DFT-PBEsol predicts that Be+Zr co-substituted GaN in the zinc blende structure (cation site fractions: Be 25%, Zr 25%) (stress-free, one quasi-random Ga24Be12Zr12N48 cell) (remark: the same calculation in HSE06 missed its lab check) has a calculated band gap (counting any defect levels) of 2.01 eV.

HSE06 on r2SCAN+rVV10 geometries predicts that polar orthorhombic (Pca21) HfO2 with N on 1.56% of the anion sites and F on 1.56% of the anion sites (stress-free, Hf32O62NF cell, lowest unconstrained path found for polarization reversal in 32 formula units) has a calculated band gap (at the transition state) of 5.63 eV.